NiWO4 in P2/c, -1.5% biaxial strain in the (100) plane | SevenNet-l3i5 (machine-learned potential) (remark: not the ground state) | lowest Γ-point phonon frequency excluding acoustic modes (imaginary reported as negative): 96.07 1/cm
Ba$_3$SrZn$_2$Bi$_2$Sb$_2$ in Pm | r2SCAN+SOC (remark: doubtful: so small a gap may close between the k-points) | calculated band-gap energy: 0.1 eV